DFT results

compound; symmetry; case; theory; mean density of states in a window of roughly ±0.4 eV centred on E_F [states/eV per atom]
BaAu5; P6/mmm; -; r2SCAN+D3(BJ); 0.366
tetragonal C3 Hf1 Ta2; I4/mmm; Zr_Hf center, 20% Zr; DFT (LDA); 0.296